{"formula": "GeMgRb₂Te₄", "sg": "I-42m", "xc": "PBEsol", "remark": "doubtful", "mean clamped-ion dielectric constant": 7.059, "n_avg (long-wavelength limit, mean over directions)": 2.657}
{"formula": "BaC₄N₄PbS₄", "sg": "C2", "xc": "PBEsol", "mean clamped-ion dielectric constant": 4.467, "n_avg (long-wavelength limit, mean over directions)": 2.114}
{"formula": "Zr₄PdPt₃Ge₄ (zirconium palladium platinum germanide)", "sg": "P-43m", "xc": "PBEsol", "remark": "doubtful", "mean clamped-ion dielectric constant": 17.62, "n_avg (long-wavelength limit, mean over directions)": 4.197}
{"formula": "FrAgS (francium silver sulfide)", "sg": "Cmcm", "xc": "GAM", "mean clamped-ion dielectric constant": 4.018, "n_avg (long-wavelength limit, mean over directions)": 2.005}
{"formula": "Al₃As₄GaMg₄O₄", "sg": "P1", "xc": "PBEsol", "remark": "doubtful", "mean clamped-ion dielectric constant": 7.941, "n_avg (long-wavelength limit, mean over directions)": 2.818}
{"formula": "Rb2SBr4I2", "sg": "C2/m", "xc": "PBEsol", "remark": "doubtful", "mean clamped-ion dielectric constant": 6.472, "n_avg (long-wavelength limit, mean over directions)": 2.544}
{"formula": "Rb2K3NaO2Te", "sg": "Pmm2", "xc": "PBEsol", "remark": "doubtful", "mean clamped-ion dielectric constant": 3.747, "n_avg (long-wavelength limit, mean over directions)": 1.936}
{"formula": "Mg₄PbSeTe₄", "sg": "I4/mmm", "case": "at 2 GPa", "xc": "PBEsol", "remark": "doubtful", "mean clamped-ion dielectric constant": 12.00, "n_avg (long-wavelength limit, mean over directions)": 3.464}
{"formula": "MgGa₂O₄ (magnesium gallium oxide)", "sg": "Cmcm", "xc": "PBEsol", "mean clamped-ion dielectric constant": 4.204, "n_avg (long-wavelength limit, mean over directions)": 2.050, "measured": "MgGa2O4 (spinel, Fd-3m): refractive index = 2 (single crystal, at 300 nm, ellipsometry)"}
{"formula": "PbB2Se2S2", "sg": "C2", "xc": "PBEsol", "mean clamped-ion dielectric constant": 9.105, "n_avg (long-wavelength limit, mean over directions)": 3.018}
{"formula": "BiTaS₄ (bismuth tantalum sulfide)", "sg": "I4₁/a", "xc": "PBEsol", "remark": "doubtful", "mean clamped-ion dielectric constant": 15.04, "n_avg (long-wavelength limit, mean over directions)": 3.878}
{"formula": "Br₅HfIRb₂", "sg": "I4mm", "xc": "PBEsol", "mean clamped-ion dielectric constant": 3.668, "n_avg (long-wavelength limit, mean over directions)": 1.915, "birefringence (n_e − n_o)": 0.040}